Computed values

Fe2 In1 Ti1 (space group P4/mmm) | r2SCAN | λ_dip (reflectance): 480 nm | R_min at the reflectivity dip: 45 %
Au3 Hf2 (space group P4/nmm) | r2SCAN | λ_dip (reflectance): 620 nm | R_min at the reflectivity dip: 46 %
Ba9 Ge3 N2 (space group P-3m1) | r2SCAN | λ_dip (reflectance): 460 nm | R_min at the reflectivity dip: 37 %
BaIn2Ga2 (space group I4/mmm) | r2SCAN | λ_dip (reflectance): 520 nm | R_min at the reflectivity dip: 57 %
LaYMg2 (space group P4/mmm) | r2SCAN | λ_dip (reflectance): 500 nm | R_min at the reflectivity dip: 52 %
S2 Se1 Zr2 (space group C2/m) | r2SCAN | λ_dip (reflectance): 510 nm | R_min at the reflectivity dip: 21 %
Al4 In1 La2 Zn3 (space group P-4m2) | r2SCAN | λ_dip (reflectance): 490 nm | R_min at the reflectivity dip: 57 %
Au1 Bi1 Sb1 (space group P213) | r²SCAN+rVV10 | λ_dip (reflectance): 490 nm | R_min at the reflectivity dip: 64 %
MgTiCo4 (space group F-43m) | r2SCAN | λ_dip (reflectance): 520 nm | R_min at the reflectivity dip: 55 %
Hf2 Mg1 N3 (space group Pnma) | r2SCAN | λ_dip (reflectance): 490 nm | R_min at the reflectivity dip: 6 %
Ag5 Mg6 (space group Immm) | r2SCAN | λ_dip (reflectance): 560 nm | R_min at the reflectivity dip: 71 %
Cu1 La1 Si3 Y1 (space group Fmmm) | r2SCAN | λ_dip (reflectance): 520 nm | R_min at the reflectivity dip: 42 %